DFT results

At the r2SCAN level, monoclinic Sn2Na2O5 in C2/m shows an electron effective mass of 0.33 electron masses.
At the HSE06+D3 level, orthorhombic ZrS3 in Cmcm ([001] axis strained uniaxially by +1%) shows an electron effective mass of 0.72 electron masses.
At the rVV10 level, triclinic C6H12N2O8 in P-1 (remark: doubtful) shows an electron effective mass of 5.51 electron masses.
At the r2SCAN+rVV10 level, orthorhombic HgS in Pnma shows an electron effective mass of 0.34 electron masses. As measured, HgS (zinc blende, F-43m) has an electron mass of 0.05 m_e.
At the r2SCAN+rVV10 level, monoclinic TaNiF6 in C2/m (remark: doubtful: the gap is so narrow that the bands may be inverted) shows an electron effective mass of 2.74 electron masses.
According to optB88-vdW, monoclinic PbGe2Cl6 in C2/m has an electron effective mass of 0.52 electron masses.
According to AM05, rhombohedral AgKC2N2 in R-3m (-3% strain along the [1-100] axis, no transverse cell relaxation) (remark: doubtful) has an electron effective mass of 0.82 electron masses.
According to rVV10, C6H14Cl2N2O2Zn in P-1 (at 3 GPa) (remark: doubtful) has an electron effective mass of 4.06 electron masses.
At the LAK level, Hf2PtS2Se4 in Cm shows an electron effective mass of 1.43 electron masses.
According to PBEsol, orthorhombic SnNa2Te3 in Cmc21 (remark: doubtful) has an electron effective mass of 1.55 electron masses.
According to mBJ, monoclinic LuYSi2O7 in C2 has an electron effective mass of 1.97 electron masses.
At the PBEsol level, kyanite (Al2SiO5) in P-1 ([010] axis strained uniaxially by +3%) shows an electron effective mass of 0.40 electron masses.
According to MS1, tetragonal AlBa2O3Br in P4/nmm has an electron effective mass of 0.53 electron masses.
According to r2SCAN, tetragonal K4OBr2 in I4/mmm ([110] axis strained uniaxially by +2%) has an electron effective mass of 0.42 electron masses.
At the r2SCAN level, monoclinic CdBH5 in C2/c shows an electron effective mass of 0.59 electron masses.
At the PBEsol+D3(BJ) level, C22H12O4 in P-1 shows an electron effective mass of 2.85 electron masses.